[HSE06 ΔSCF on r2SCAN+rVV10 geometries] (101) surface of α-cristobalite SiO2 with a single-silanol density of 4.9 nm⁻², Hf atom (in C10H25HfN2O; bonded to O and 2 N, and to 2 O of the surface) of the adsorbed product of the step O-Hf(NEtMe)3* + tBuOH → O-Hf(NEtMe)2(OtBu)* + HNEtMe (earlier: Hf(NEtMe)4 binds at O-H and loses NEtMe as HNEtMe), coverage 0.61 per nm² (remark: not checked against measurements; the product may have lower forms; less sure for a transition metal in a compound): Hf 4f7/2 core-level shift (CLS) referenced to Hf coordinated by 4 N in the free Hf(NEtMe)4 molecule = 1.00 eV
[r2SCAN ΔSCF on r2SCAN+rVV10 geometries] hydroxylated monoclinic HfO2(-111), with 2.3 terminal OH and 2.3 bridging OH per nm², surface Hf atom (bonded to 6 O, and to As of the adsorbate; 1.9 Å below the adsorbate-free surface's top heavy atom) beside intact adsorbed AsH3, coverage 0.76 per nm² (remark: its lab check passed, but had no case like this; less sure for a transition metal in a compound): Hf 4f7/2 CLS relative to the substrate component = 0.10 eV, initial-state contribution to the Hf 4f7/2 core-level shift relative to the substrate peak = 0.09 eV, screening component of the substrate-referenced hafnium 4f7/2 binding-energy shift = 0.01 eV